Simulation summary

Compound & Symmetry & Case & Theory & Remark & Result \\
\hline
ordered Hf$_{0.5}$Zr$_{0.5}$O$_{2}$ & Pc & Cu atom occupying a Hf lattice site, total magnetic moment 1 μB for q = -2 and 0 μB for q = -3 & DD-r²SCAN & such values missed their lab check & emission width at 0 K (electron capture at charge -2) 0.45 eV \\
dimerized Si(100) slab (2×1 reconstruction, one terminal H per dimer atom) & - & loss peak (mostly the Si-H stretch of SiH bonded to three Si) in the infrared difference spectrum (after less before, reacting groups only, field normal to the surface, 20 cm-1 line width) of the step Si-H* + SiCl4 → Si-SiCl3* + HCl, 1.2 nm² surface cell & r²SCAN+rVV10 & the product may have lower forms & harmonic wavenumber 2160 cm-1 \\